First-principles data

[r²SCAN] tetragonal dimolybdenum boride (I4/mcm), uniaxially strained by +0.5% along [001]: avg. transverse strain ε_T = -0.151 %